First-principles data

1. chalcopyrite ZnGeSb2: HSE06 calculated energy gap 0.51 eV
2. NaMgSCl7 [R3]: HSE06 calculated energy gap 3.98 eV